Simulation summary

Within DFT-PBE, NiPdO2 (space group R-3m) is found to have a net magnetic moment μ of 0.00 μB/atom.
Na2TiTeO6 (space group R3) was studied in DFT-HSE06, where its net magnetic moment μ equals 0.00 μB/atom.
tin(II) telluride (space group Pm-3m) was studied in r2SCAN+rVV10, where its net magnetic moment μ equals 0.00 μB/atom.
Within DFT-r2SCAN, K2PdSb2 (space group Cmcm) is found to have a net magnetic moment μ of 0.00 μB/atom.
Rb2Mn2Pd3Br12 (space group P21/m) was studied in r2SCAN+U+rVV10, where its net magnetic moment μ equals 0.00 μB/atom.
Ta4NbC3Sb (space group P-3m1) was studied in r2SCAN+rVV10, where its net magnetic moment μ equals 0.00 μB/atom.
Within DFT-r2SCAN, NaMn2SbSe (space group P4mm) is found to have a net magnetic moment μ of 0.00 μB/atom.
Within HSEsol, Cu2InGaSe4 (space group I-4) is found to have a net magnetic moment μ of 0.00 μB/atom.
Within r2SCAN+U, Li2MnO3 (space group R-3m) is found to have a net magnetic moment μ of 0.50 μB/atom.
La4BiO4I (space group P4/mmm) was studied in r2SCAN+rVV10, where its net magnetic moment μ equals 0.00 μB/atom.
Hf2Si2PSe (space group P4/nmm) was studied in DFT-r2SCAN, where its net magnetic moment μ equals 0.00 μB/atom.
Within DFT-r2SCAN, Ta3Nb4B2C6 (space group P-6m2) is found to have a net magnetic moment μ of 0.00 μB/atom.